Simulation summary

LuZnCCl [P-3m1, no. 164] / r2SCAN+D4 / net magnetic moment: 0.0 μB per atom
Ca2Sn2S3I2 [P-3m1, no. 164] / rev-vdW-DF2 / density: 4.28 g/cm³ / energy above competing phases: 69 meV/atom
LaNiHg2 [Cmcm] / isotropic Eliashberg theory in PBEsol / superconducting temperature by isotropic Eliashberg theory: 0.0 K
L12 PdPt3 / r2SCAN / net magnetic moment: 0.3 μB per atom
Ba2BiTaO6 [C2/m] / r2SCAN / density: 8.01 g/cm³ / energy above competing phases: 10 meV/atom / cohesive energy: 5.91 eV/atom
LaLuO3 [R3c], temperature: 300 / Boltzmann equation in PET-OMat, on a structure that the potential relaxed and DFT didn't / share of the lattice thermal conductivity that is tunnelling between modes at 300 K by the Boltzmann equation in a learned potential: 5 % / share of the heat-carrying phonons' scattering that is by four-phonon collisions at 300 K by the Boltzmann equation in a learned potential: 5 % / free path beyond which half of the heat is carried at 300 K by the Boltzmann equation in a learned potential: 68.2 nm
CoSbSe [Pmn21, no. 31] / r2SCAN+rVV10 / formation energy: -0.3 eV per atom
Rb4Te [R-3m, no. 166] / r2SCAN, from the optical spectrum / plasma energy of the free electrons: 2.12 eV
Pb3V4O13 [P3, no. 143] / HSE06 / calculated least direct gap: 3.28 eV
As4Te3S3 [P21/m] / r2SCAN+rVV10 / formation energy: 0.0 eV per atom
Li2CrP2 [P63/mmc, no. 194] / r2SCAN / volume: 15 Å³ per atom
KSm2Hg2Tl [P4/mmm] / PBEsol, quasi-harmonic to first order / mean linear thermal expansion at 300 K by PBEsol: 19.3 10⁻⁶/K / mean Grüneisen parameter at 300 K by PBEsol: 1.39 / thermal pressure coefficient at 300 K by PBEsol: 2.01 MPa/K
ZnSb2O3Cl2 [Pnma, no. 62] / HSE06 / calculated least direct gap: 5.04 eV / calculated band gap with spin-orbit coupling: 4.96 eV
Li2Cd2Sn [P4/mbm, no. 127] / PBEsol / formation energy: -0.2 eV per atom
KAuS2 [C2/m], gap: HSE06, wavelength: 589, thickness: 500 / an independent-particle absorption spectrum with spin-orbit coupling (r2SCAN, with HSE06's shift) / calculated height of the onset of absorption above the band gap with spin-orbit coupling: 0.99 eV / refractive index at 589 nm with spin-orbit coupling: 2.66 / birefringence at 589 nm with spin-orbit coupling: 1.406
Ca2BrF2 [I4/mmm] / r2SCAN / least plasma energy over polarisations: 0.00 eV / share of sunlight that a flat surface absorbs: 75 % / plasmonic quality −ε1/ε2 at 1550 nm: 0.71 / reflectance at 1550 nm: 49 % / contrast of the reflectance between polarisations at 1550 nm: 56 points
K2PdBr2F2 [Cm] / r2SCAN / density: 3.64 g/cm³ / energy above competing phases: 19 meV/atom / cohesive energy: 3.31 eV/atom
LuSc(BO3)2 [P21/c, no. 14] / r2SCAN / density: 5.27 g/cm³ / energy above competing phases: 12 meV/atom / cohesive energy: 7.07 eV/atom
BaPtP [P-6m2] / PBEsol / resistivity at 300 K: 47 μΩ cm
LaFeBeB [Pc], no spin / r2SCAN+rVV10 / volume: 14 Å³ per atom
half-Heusler ZrPdBi / PBEsol / density: 10.03 g/cm³ / states at Fermi level: 0.74 per eV per atom
BaPt2Bi2 [P21/m] / r2SCAN+rVV10 / width of the hyperbolic range of photon energy: 0.00 eV / chroma C*: 6 / lightness L*: 72 / redness a*: 4 / yellowness b*: 4 / least plasma energy over polarisations: 2.52 eV
LiAgBr2 [P-4m2] / r2SCAN / density: 4.13 g/cm³ / energy above competing phases: 18 meV/atom / cohesive energy: 2.86 eV/atom
YFeNiPt3 [P-6m2, no. 187] / r2SCAN / net magnetic moment: 0.7 μB per atom
Rb2P3 [Fmmm, no. 69] / r2SCAN+rVV10 / density: 2.81 g/cm³ / energy above competing phases: -46 meV/atom / cohesive energy: 3.03 eV/atom
double perovskite Ba2CdTeO6 / r2SCAN+rVV10 / density: 7.00 g/cm³ / energy above competing phases: -77 meV/atom / cohesive energy: 4.79 eV/atom
Cs2MgSnBr6 [Fm-3m, no. 225] / r2SCAN / net magnetic moment: 0.0 μB per atom
NbSe2Br2 [C2/m] / r2SCAN+D4 / holes' least distance to the next band, among the states near their edge: 0.77 eV / hole mass in the lightest direction: 1.01 mₑ / hole mass in the heaviest direction: 5.79 mₑ / holes' distance to the next band at their edge: 1.04 eV / distance from the electrons' edge to the other spin's: 0.00 eV / distance from the holes' edge to the other spin's: 0.00 eV
CuAl2P5 [Pmn21, no. 31] / r2SCAN / calculated band gap: 0.9 eV
TlAgS [Pnma, no. 62] / a calculation of effective masses (r2SCAN on HSE06's structure, without spin-orbit coupling) / mean hole mass: 0.79 mₑ / density-of-states mass of the electrons: 0.61 mₑ / electron mass in the lightest direction: 0.22 mₑ / electron mass in the heaviest direction: 0.84 mₑ / electrons' distance to the next band at their edge: 0.75 eV / density-of-states mass of the holes: 1.21 mₑ
CaN4 [P4/mbm, no. 127] / a learned potential, which relaxed it where DFT didn't / volume, as a learned potential alone relaxes it: 12.68 Å³ per atom / formation energy, as a learned potential alone relaxes it: -0.130 eV per atom / energy above rivals, as a learned potential alone relaxes it: 139 meV per atom
NbRhZn2 [F-43m, no. 216] / r2SCAN / formation energy: -0.3 eV per atom